Crystal & Symmetry & Functional & Elastic constant C44 [GPa] & Poisson's ratio (Hill average) & Longitudinal speed of sound in a polycrystal [km/s] & Transverse speed of sound in a polycrystal [km/s] & Elastic Debye temperature [K] \\
\hline
tetragonal Li2BaSnO4 (lithium barium tin oxide) & I-42m & rigid-ion Morse (force field) & 10.20 & 0.362 & 4.424 & 2.059 & 287.1 \\